Within r2SCAN+rVV10, orthorhombic Pt2Ba3Sb3 in Cmcm is found to have an occupation n_5p per Ba atom of 6.0, an EF-referenced center of mass of the occupied Ba 5p partial DOS of -13.70 eV, an occupation n_5d per Pt atom of 9.2, an EF-referenced center of mass of the occupied Pt 5d partial DOS of -3.08 eV, an occupation n_5s per Sb atom of 1.7 and an EF-referenced center of mass of the occupied Sb 5s partial DOS of -9.33 eV.
cubic AlLaF6 in Fm-3m was studied in r2SCAN, where its occupation n_2p per F atom equals 5.6 and its F 2p-band center vs. VBM (occupied states) equals -1.31 eV.